DFT results

Task: estimate the r²SCAN result for Al solute atom at the [1-10]-axis Σ11 symmetric tilt CSL boundary on the (113) plane of fcc Au (most stable interstitial site, one solute atom per 0.71 nm²) (remark: this method missed its lab check).
Answer: segregation energy from a substitutional site in bulk Au (negative if bound) 0.56 eV